| formula | system | method | remark | result |
|---|---|---|---|---|
| InGaZnO4 (amorphous, bare surface) | Ta atom (bonded to 5 N, and to O of the surface) of intact adsorbed Ta(NMe2)5, adsorption density 0.86 nm⁻² | r²SCAN+rVV10 | one small patch, and a learned potential made the glass; partly dissociated, with a bond stretched by over 18%; at best metastable, as a reacted form is lower; a bond of the surface opens | shortest bond length Ta-N 2.00 Å; longest bond length Ta-N 2.48 Å; bond length Ta-O (to the surface) 1.92 Å; height above the adsorbate-free surface's top heavy atom 1.5 Å |
| adsorbate-free cubic-phase TaN(100) with structural distortion | surface Ta atom (bonded to 5 N, and to Si of the adsorbate; 0.6 Å below the adsorbate-free surface's top heavy atom) beside reacted SiH2Cl2 (split into ClH2Si (on Ta) and Cl (on Ta)), adsorption density 0.65 nm⁻² | r²SCAN+rVV10 | the thin slab distorts; the surface is metastable, as it has a lower form; other products may be lower | shortest bond length Ta-N 2.21 Å; longest bond length Ta-N 2.31 Å; bond length Ta-Si (to the adsorbate) 2.63 Å |